Simulation summary

gaseous SiHClBr2⁻ (doublet, anion of: dibromochlorosilane) was studied in ωB97X-D3(BJ), where its Hirshfeld spin population on the Cl atom equals 0.06 and its Hirshfeld spin population ρ_spin of each Br equals 0.20.

Within ωB97X-D3(BJ), gaseous WF5Cl⁺ (doublet, cation of: chloropentafluorotungsten) is found to have a Hirshfeld spin population on the Cl atom of 0.97.

gaseous CFClI2⁺ (doublet, rearranged, cation of: chlorofluorodiiodomethane) was studied in ωB97X-D3(BJ), where its Hirshfeld spin population on the Cl atom equals 0.00 and its Hirshfeld spin population ρ_spin of each I equals 0.49.

Within ωB97X-D3(BJ), gaseous MoOCl(OMe)⁺ (doublet, cation of: chloro(methoxo)oxomolybdenum) is found to have a Hirshfeld spin population on the Cl atom of 0.03 and an OCH3 group spin population (Hirshfeld) of 0.04.

Within ωB97X-D3(BJ), gaseous MoOCl(NEt2) (name: chloro(diethylamido)oxomolybdenum) (remark: a ground state's spin is unsure) is found to have a Hirshfeld spin population on the Cl atom of 0.09 and a net Hirshfeld spin of the N(C2H5)2 fragment of 0.15.

Within ωB97X-D3(BJ), gaseous MoO2Cl(NH2)⁺ (doublet, cation of: amidochlorodioxomolybdenum) is found to have a Hirshfeld spin population on the Cl atom of 0.03 and a Hirshfeld ρ_spin(NH2) of 0.93.

gaseous SiHClI2⁻ (doublet, anion of: chlorodiiodosilane) was studied in ωB97X-D3(BJ), where its Hirshfeld spin population on the Cl atom equals 0.05 and its Hirshfeld spin population ρ_spin of each I equals 0.24.

Within ωB97X-D3(BJ), gaseous MoOCl(OiPr)⁻ (doublet, anion of: chloro(isopropoxo)oxomolybdenum) is found to have a Hirshfeld spin population on the Cl atom of 0.06 and a Hirshfeld spin population on the isopropoxide ligand of 0.05.